Computed values

We ran DD-PBE0 on HSE06 geometries on Ge on Al's site next to interstitial H in wurtzite AlN [P63mc] (charge +1, spin 1/2, about Cs symmetry, nucleus: N with 4 Al at 1.87 to 1.90 Å, 2.32 Å from the atom with the most spin) (remark: this charge is never the stable one) and found that its isotropic part of the nitrogen-14 hyperfine tensor is 8.62 MHz, its nitrogen-14 anisotropic hyperfine parameter (A∥ − a)/2 is 3.11 MHz, its quadrupolar coupling constant CQ for nitrogen-14 is 0.08 MHz and its Voronoi atomic spin population ρ is 0.055 electrons.
We ran PBEsol on HSE06 geometries on substitutional magnesium on the boron site adjacent to substitutional carbon on the boron site in h-boron nitride (at the measured lattice, charge +1, spin 1/2, about C1 symmetry, nucleus: N with 2 B at 1.42 to 1.43 Å and 1 Mg at 1.97 Å, with the most spin) and found that its isotropic part of the nitrogen-14 hyperfine tensor is 30.4 MHz, its nitrogen-14 anisotropic hyperfine parameter (A∥ − a)/2 is 22.7 MHz, its quadrupolar coupling constant CQ for nitrogen-14 is 2.24 MHz and its Voronoi atomic spin population ρ is 0.446 electrons.